DFT results

Task: estimate the PET-OMat-S (machine-learned potential) result for alpha-AlAsO4 (uniaxial [0001] strain of +1.6%).
Answer: ΔE vs. the undeformed cell 0.875 meV atom⁻¹ and uniaxial stress (tension positive) 1.172 GPa

Q: What does r2SCAN meta-GGA give for tetragonal ZrSiS (P4/nmm) (biaxially strained by +1% in the (001) plane)?
A: The ΔE vs. the undeformed cell is 3.038 meV atom⁻¹ and the mean in-plane stress (negative in compression) is 2.800 GPa.

Task: estimate the MACE-MPA-0 (machine-learned potential) result for tetragonal ordered Hf0.4Zr0.6O2 (I4/mmm) (biaxially strained by +3.6% in the (001) plane).
Answer: ΔE vs. the undeformed cell 50.67 meV atom⁻¹ and mean in-plane stress (negative in compression) 19.12 GPa

Task: estimate the rigid-ion Morse (force field) result for monoclinic Ba2SrTi3O9 (Pm) (biaxially strained by +1.2% in the (001) plane) (remark: doubtful).
Answer: ΔE vs. the undeformed cell 2.374 meV atom⁻¹ and mean in-plane stress (negative in compression) 2.507 GPa

Task: estimate the PET-OMat-S (machine-learned potential) result for orthorhombic TiCr2Ge6 (C222) (biaxially strained by -1.5% in the (001) plane).
Answer: ΔE vs. the undeformed cell 4.403 meV atom⁻¹ and mean in-plane stress (negative in compression) -3.314 GPa

Q: What does optB88-vdW give for trigonal ordered In0.5Ga0.5N (P3m1) (under biaxial strain of +2% in the (10-10) plane, other dimensions fixed)?
A: The ΔE vs. the undeformed cell is 11.53 meV atom⁻¹ and the mean in-plane stress (negative in compression) is 6.077 GPa.

Q: What does GFN1-xTB (tight binding) give for trigonal Al3P2As (P3m1) (biaxially strained by -0.8% in the (0001) plane)?
A: The ΔE vs. the undeformed cell is 1.298 meV atom⁻¹ and the mean in-plane stress (negative in compression) is -1.233 GPa.

Q: What does EAM (force field) give for Cu4Al3 (C2/m) (-2% biaxial strain in the (001) plane)?
A: The ΔE vs. the undeformed cell is 5.073 meV atom⁻¹ and the mean in-plane stress (negative in compression) is -3.296 GPa.